First-principles data

With ωB97X-D3(BJ), we obtain for the encounter complex of SiH2I2 and SiHCl preceding the gas-phase insertion that yields SiH2ISiHClI (multiplicity = 1) a length of the Si–I bond that is cleaved in the reaction of 2.44 angstrom, a Si-I Mayer bond order (bond broken by the reaction) of 1.02, an interatomic distance for the Si-Si bond made in the reaction of 3.53 angstrom, a bond order (Mayer) of the Si-Si bond created by the reaction of 0.07, a Si-I internuclear distance for the bond formed in going from reactants to products of 2.81 angstrom and a Si–I Mayer BO (bond made in the reaction) of 0.49.